{"compound": "HfRh6Ga", "space_group": "P4/mmm", "system": "V_Rh (q = 0) (site 1 of 2), cell size N_atoms = 32", "method": "HSE06 hybrid DFT", "DOS near EF (about ±0.4 eV) [states/eV per atom]": 0.538}
{"compound": "AlB2-type HfB2", "system": "Zr_Hf, substitution level 1/8", "method": "MS-PBEl", "DOS near EF (about ±0.4 eV) [states/eV per atom]": 0.098}
{"compound": "Sc2Mn3Al", "space_group": "R-3m", "method": "r2SCAN+SOC", "DOS near EF (about ±0.4 eV) [states/eV per atom]": 0.847}
{"compound": "Ni5GaAs", "space_group": "P4/mmm", "method": "r2SCAN meta-GGA", "DOS near EF (about ±0.4 eV) [states/eV per atom]": 0.426}